Computed values

- Si dangling bond (backed by one Ge, one O and one Si) with added NH2 near the interface of HfO2/SiO2 on Si0.75Ge0.25(001) strained to Si, 0.6 Å into the Si₀.₇₅Ge₀.₂₅ from interface 1, its upper (001) face against SiO₂: hybrid DFT (HSE06) (remark: one site in one model; shallow levels aren't counted; a lower structure may be missing) thermodynamically stable charge state for all Fermi levels in the Si₀.₇₅Ge₀.₂₅ gap 0.00 e
- an O vacancy near the interface of SiO2 on Si0.75Ge0.25(001) strained to Si, 0.3 Å into the Si0.75Ge0.25 from interface 1, at a site bonded to 2 Si: TASK (remark: one site in one model; shallow levels aren't counted) thermodynamically stable charge state for all Fermi levels in the Si₀.₇₅Ge₀.₂₅ gap 0.00 e